Co2Ni3As2, (010) film, about 11 Å thick (on the ordered crystal's own axes), with Mn for the outermost Co by r2SCAN => density of states N(E) averaged over approximately EF ± 0.2 eV 0.592 states/eV per atom, near-EF spin polarization -8.57 %, maximum local spin moment 3.995 μ_B